First-principles data

amorphous InGaZnO4 cooled from the melt at 3 K/ps, O atom (bonded to 1 In, 1 Ga and 2 Zn; to 1 In, 1 Ga and 1 Zn without the defect; 2.59 Å from the defect) at interstitial H (charge -1; as H on metal; nearest metals Zn at 1.8 Å, In at 1.9 Å, Zn at 2.5 Å, In at 3.4 Å and Zn at 3.5 Å) by HSE06 on r2SCAN geometries (remark: such values missed their lab check; a learned potential made the glass; usually not the lowest form at this charge; includes a lasting rearrangement of the glass) -> ¹⁷O quadrupolar coupling constant C_Q 4.37 MHz